DFT results

crystal  symmetry  case  functional  density of states N(E) averaged over approximately E$_{F}$ ± 0.4 eV [states/eV per atom]
Y3ZrO  Pm-3m  neutral Zr vacancy, 40-atom cell  OFR2  1.147
TaNi$_{9}$Si$_{2}$  No. 123  neutral vacancy on the Ni sublattice (site 2 of 4), 48-site supercell  PBEsol  0.453